DFT results

At the r²SCAN level, BaCuSF in P4/nmm shows a bulk modulus K of 67 GPa.

According to r²SCAN, Li2CuSbS4 in I-42m has a formation energy per atom of -0.75 eV/atom.

According to r²SCAN, CsAgZrSeS2 in P21/m has a mass per unit volume of 4.84 g cm⁻³, a decomposition energy (negative if stable) of -16 meV/atom and a cohesive energy (E_coh) of 4.33 eV/atom.

At the r²SCAN level, TlAuS2 in P4/mbm shows an atomic volume of 25.2 A^3/atom.

At the r2SCAN+rVV10 level, Sn4TeSe7 in R3m shows a modulus of elasticity in shear of 24 GPa and a Young's modulus E of 59 GPa.

At the r²SCAN level, a Hf3Ta2Si3N(11-22) slab in P63/mcm shows an electron work function of 3.93 eV.

At the r²SCAN level, PaF5 in Cmc21 shows a net magnetic moment μ of 0.00 μ_B/atom.

According to r²SCAN, kesterite Ag2ZnGeS4 in I-4 has a hydrogenic donor binding energy of 32.0 meV, an orbit radius of a donor electron in the hydrogenic model of 24.4 Å and a static dielectric constant for point-charge screening of 9.2.

At the r²SCAN level, Mn2FeAlC in P4/mmm shows a formation energy per atom of -0.14 eV/atom.

At the r²SCAN level, Bi3Al5O12 in Ia-3d (remark: with most of the surface rearranged) shows a Wulff-shape surface energy Σγ_hkl A_hkl/ΣA_hkl of 1.23 J/m2, a flatness of the equilibrium crystal shape of 1, a particle elongation (Gibbs–Wulff construction) of 1 and an energy of formation for a particle 5 nanometres in size of -2.405 eV/atom.

At the r2SCAN+U level, Cu2MoO6 in P42/mnm (nonmagnetic calculation) shows a mass per unit volume of 5.73 g cm⁻³ and an electronic DOS g(EF) of 0.144 per eV per atom.

According to r2SCAN+rVV10, MgSe in P2/m has a formation energy per atom of -1.36 eV/atom. Measurements on MgSe (NaCl type (B1), Fm-3m) find a formation enthalpy of -272 kJ/mol (298 K).